Calculated properties

According to PBEsol ΔSCF on r2SCAN+rVV10 geometries, Si(100)-p(2×2) (clean, buckled dimers) has a vacuum-referenced Si 2p3/2 XPS binding energy of the interior component at a depth of roughly 4 Å (calibrated to a single measured peak) of 104.34 eV.